Calculated properties

We ran r2SCAN on a (10-10)-oriented surface of B82-Zr<sub>2</sub>Al [P6<sub>3</sub>/mmc, no. 194] and found that its vacuum work function is 3.52 eV. We ran r2SCAN+rVV10 on a (012)-oriented surface of Mo<sub>3</sub>N<sub>5</sub> [Cmcm, no. 63] and found that its vacuum work function is 4.80 eV.